Relaxed structures from a DFT study of these cases:
- an O dangling bond (backed by one Si) with added H near the interface of SiO2 on Si(111) (model 2)
- an O dangling bond (backed by one Si) near the interface of SiO2 on Si(111) (model 2)

They can include metastable forms and reference structures, such as a clean host or a free molecule. Learned potentials proposed many of the starting structures, and made any amorphous part.

A periodic cell (H5O84Si183, charge -1), relaxed in HSE06:
272
Lattice="11.5491 0 0 0 13.3358 0 0.6041 -0.0856 30.1759" pbc="T T T"
Si 0.018 0.03 0.83
Si 4.078 0.019 0.76
Si 2.102 3.248 0.825
Si 9.797 3.354 0.944
Si 4.006 6.664 0.859
Si 7.851 6.664 0.897
Si 0.176 6.891 0.914
Si 5.978 9.908 0.861
Si 5.99 3.322 1.015
Si 2.045 9.971 1.001
Si 7.795 0.089 1.116
Si 9.969 9.988 1.072
Si 2.05 5.543 1.53
Si 2.06 12.278 1.477
Si 9.821 5.617 1.612
Si 0.163 2.218 1.676
Si 4.037 2.204 1.674
Si 5.932 5.566 1.701
Si 4.024 8.879 1.668
Si 7.949 8.888 1.66
Si 5.904 12.157 1.665
Si 9.739 12.228 1.739
Si 7.898 2.288 1.883
Si 0.231 8.924 2.077
Si 2.08 5.538 3.942
Si 2.086 12.243 3.907
Si 0.174 2.212 4.037
Si 4.02 2.202 4.032
Si 5.929 5.565 4.049
Si 9.815 5.575 3.998
Si 4.02 8.884 4.03
Si 7.896 8.883 4.027
Si 5.918 12.195 4.022
Si 9.783 12.222 4.08
Si 7.878 2.251 4.186
Si 0.194 8.884 4.339
Si 2.095 1.089 4.809
Si 5.934 1.085 4.835
Si 0.172 4.442 4.799
Si 4 4.438 4.796
Si 5.953 7.788 4.822
Si 3.981 11.117 4.791
Si 7.852 11.099 4.824
Si 9.809 1.105 4.87
Si 7.878 4.495 4.854
Si 2.144 7.725 4.867
Si 9.771 7.756 4.899
Si 0.191 11.165 4.859
Si 2.107 1.086 7.177
Si 5.943 1.088 7.186
Si 9.814 1.097 7.215
Si 0.187 4.432 7.165
Si 4.019 4.435 7.165
Si 7.883 4.467 7.203
Si 2.134 7.743 7.208
Si 5.953 7.781 7.181
Si 9.788 7.756 7.237
Si 0.193 11.141 7.202
Si 4.013 11.115 7.156
Si 7.872 11.104 7.173
Si 5.951 3.322 7.945
Si 2.107 9.99 7.948
Si 0.187 0.002 8.014
Si 4.026 -0.016 7.993
Si 7.872 -0.016 7.972
Si 2.106 3.308 7.957
Si 9.805 3.328 7.963
Si 0.188 6.648 7.967
Si 4.046 6.649 7.988
Si 7.855 6.671 8.017
Si 5.942 10.007 7.951
Si 9.807 10.005 7.953
Si 7.877 -0.024 10.328
Si 2.12 3.294 10.319
Si 5.965 3.314 10.306
Si 9.814 3.312 10.315
Si 11.745 6.645 10.315
Si 4.036 6.66 10.335
Si 2.119 9.999 10.296
Si 5.964 10.005 10.307
Si 9.817 10 10.308
Si 4.045 -0.019 10.358
Si 11.737 -0.016 10.36
Si 7.862 6.662 10.359
Si 4.056 2.208 11.135
Si 7.887 2.196 11.103
Si 11.733 2.202 11.123
Si 2.117 5.514 11.088
Si 5.934 5.526 11.113
Si 9.805 5.539 11.07
Si 4.041 8.906 11.09
Si 7.888 8.899 11.101
Si 11.748 8.882 11.068
Si 2.115 12.206 11.127
Si 9.798 12.212 11.127
Si 5.966 12.201 11.163
Si 2.118 5.495 13.433
Si 9.805 5.53 13.403
Si 4.052 8.934 13.438
Si 11.773 8.881 13.41
Si 4.087 2.206 13.506
Si 7.903 2.187 13.463
Si 11.74 2.185 13.477
Si 5.913 5.525 13.454
Si 7.909 8.889 13.453
Si 2.119 12.211 13.482
Si 5.984 12.186 13.542
Si 9.794 12.209 13.487
Si 2.159 7.735 14.125
Si 2.146 1.103 14.237
Si 7.863 4.432 14.159
Si 11.711 4.412 14.197
Si 5.955 7.771 14.154
Si 9.852 7.754 14.15
Si 11.724 11.099 14.23
Si 6.008 1.071 14.323
Si 9.815 1.088 14.314
Si 4.011 4.416 14.341
Si 4.023 11.141 14.355
Si 7.916 11.07 14.359
Si 2.22 7.701 16.438
Si 11.676 4.398 16.531
Si 7.822 4.46 16.478
Si 9.931 7.717 16.473
Si 5.973 7.79 16.474
Si 2.176 1.112 16.585
Si 11.72 11.089 16.576
Si 6.087 1.061 16.701
Si 9.814 1.08 16.702
Si 3.988 4.394 16.742
Si 7.962 11.001 16.752
Si 4.01 11.187 16.758
Si 11.866 6.605 17.244
Si 7.93 6.703 17.155
Si 2.06 9.889 17.24
Si 9.684 3.374 17.347
Si 11.816 -0.003 17.351
Si 1.969 3.292 17.424
Si 5.986 3.315 17.388
Si 4.127 6.666 17.401
Si 5.931 9.971 17.351
Si 9.922 9.831 17.469
Si 4.107 0.159 17.564
Si 7.968 13.2 17.596
O 7.922 6.794 18.785
O 1.73 9.523 18.822
H 6.104 3.375 18.873
O 0.408 0.084 18.99
O 1.638 3.214 19.042
O 9.41 3.601 18.963
O 4.25 6.854 19.042
O 4.221 0.63 19.16
Si 0.567 6.659 19.572
Si 5.601 9.766 19.642
Si 10.191 9.107 19.748
O 10.983 7.717 20.02
O 4.025 9.815 19.986
O 2.191 11.737 19.952
Si 8.284 13.256 19.991
O 9.12 1.273 20.119
Si 7.634 7.612 20.126
Si 2.453 10.151 20.13
O 11.873 5.184 20.219
O 1.978 7.174 20.194
O 6.213 8.365 20.168
O 8.707 8.806 20.329
Si 1.232 12.984 20.302
Si 9.528 2.795 20.358
Si 0.837 3.648 20.383
Si 3.502 6.72 20.472
O 6.308 10.971 20.451
O 10.931 10.23 20.647
O 11.093 2.764 20.74
O 9.173 12.089 20.697
Si 3.865 0.675 20.753
O 6.944 0.056 20.908
O 2.252 0.758 20.869
O 3.564 5.159 20.871
O 7.639 6.464 21.237
H 1.951 9.656 21.405
O 4.46 12.646 21.391
O 11.693 12.634 21.421
O 8.555 3.393 21.489
Si 10.495 11.556 21.46
Si 6.005 12.19 21.461
O 1.826 3.42 21.637
O 4.495 1.866 21.65
O 4.07 7.497 21.772
Si 2.843 4.537 22.181
O 1.876 5.682 22.828
Si 7.615 6.469 22.841
Si 7.949 3.448 22.992
O 10.334 11.187 23.006
O 6.324 11.796 22.981
Si 4.881 2.553 23.082
O 6.494 2.739 23.09
O 4.005 3.936 23.129
O 5.142 9.448 23.079
Si 4.833 7.864 23.151
O 6.222 7.083 23.333
O 8.9 7.322 23.28
O 7.715 4.979 23.404
O 11.062 4.549 23.613
Si 0.668 5.66 23.905
Si 5.958 10.55 23.944
O 9.07 2.848 24.007
O 11.429 7.082 24.085
O 4.469 1.744 24.418
Si 9.887 7.426 24.545
O 3.968 7.498 24.474
O 7.341 9.918 24.453
Si 10.768 11.536 24.527
O 11.604 2.233 24.648
Si 10.488 3.385 24.609
O 11.396 13.013 24.629
O 11.881 10.504 25.111
O 4.989 11.042 25.128
O 2.217 0.738 25.221
O 1.439 5.178 25.238
O 9.662 8.874 25.188
O 9.384 11.405 25.346
Si 0.606 0.9 25.363
Si 8.554 10.018 25.519
O 9.399 6.34 25.629
Si 3.619 1.368 25.754
O 10.292 3.976 26.115
Si 3.963 7.497 26.103
O 2.619 10.801 26.282
Si 4.195 10.53 26.447
O 2.467 7.137 26.611
O 4.412 8.946 26.635
Si 1.055 10.551 26.563
O 4.53 0.397 26.663
O 3.217 2.623 26.693
Si 1.522 5.835 26.707
O 4.966 6.404 26.74
Si 10.135 5.46 26.755
O 11.791 0.969 26.934
O 7.915 9.968 26.961
O 11.55 6.158 27.112
O 0.805 9.209 27.447
O 11.986 11.767 27.405
O 6.912 12.987 27.596
O 2.112 4.767 27.739
O 4.788 11.359 27.69
O 9.675 13.026 27.718
Si 5.305 12.892 27.816
Si 11.271 13.123 27.911
Si 3.169 3.577 27.986
O 7.895 7.812 28.026
O 9.289 5.444 28.119
O 4.628 4.223 28.183
Si 5.247 5.714 28.18
O 6.8 5.486 28.464
Si 7.978 9.499 28.547
Si 8.273 12.658 28.457
Si 8.105 6.416 28.745
H 9.841 3.779 29.001
Si 0.866 8.989 29.049
O 8.301 11.18 29.039
O 4.868 0.066 29.296
O 11.81 0.054 29.405
O 2.733 2.863 29.366
O 4.596 6.597 29.377
H 9.132 9.11 29.376
O 6.556 9.483 29.434
O 10.38 3.139 29.481
O 0.78 7.42 29.526
O 2.282 9.611 29.576
O 8.245 0.362 29.703
H 6.703 3.151 29.713
O 11.182 9.823 29.703
